Task: estimate the HSE06 result for ZnHgS2 in Pmc21, No. 26.
Answer: calculated minimum direct band gap 1.642 eV

Q: What does LDA give for Hg4BeSTe4 in Imm2, No. 44 (remark: doubtful: it includes the strain energy of another functional's geometry)?
A: The ΔEf is -0.16 eV per atom.

Task: estimate the LDA result for NbMnRuIr in F-43m (remark: doubtful: it includes the strain energy of another functional's geometry).
Answer: ΔEf -0.09 eV per atom

Q: What does LDA give for AlCo2Ge2 in P-3m1, No. 164 (-2% isotropic strain within the (0001) plane)?
A: The V/N is 12.6 Å3/atom.

Q: What does GGA-PBEsol give for AlNbTi in Imm2, No. 44?
A: The near-Fermi-level density of states (DOS, window half-width ≈ 0.2 eV) is 0.986 states/eV per atom, the mean Fermi velocity ⟨vF⟩ is 3.013 10⁵ m/s, the Hill shear modulus is 61.16 GPa, the E_Hill is 160.3 GPa, the orientationally averaged unscreened plasma frequency is 4.276 eV and the direction-averaged ρλ is 9.878 10⁻¹⁶ Ω m².

Q: What does HSE06 give for ZrRhPtAu in Pmmm?
A: The calculated Eg is 0.00 eV.

Q: What does PET-OMat-S (machine-learned potential) give for Ni10AuAg in C2/m, No. 12?
A: The shear sound speed (polycrystalline) is 2.621 km/s and the ΘD (elastic) is 382.9 K.

Task: estimate the r²SCAN result for ScRh2Pt in P4/mmm.
Answer: ΔEf -0.84 eV per atom

Task: estimate the r²SCAN result for AuLa3S6 in P-1, No. 2 (-1.2% isotropic strain within the (001) plane).
Answer: V/N 25.8 Å3/atom

Task: estimate the LDA result for Ni4AgSb in C2/m.
Answer: ΔEf 0.08 eV per atom

Q: What does LDA give for antiperovskite SnBa3O?
A: The ΔEf is -1.57 eV per atom.

Task: estimate the HSE06 result for Li2RbF3 in Immm, No. 71 (lattice fixed to that of KLi2F3).
Answer: calculated minimum direct band gap 9.897 eV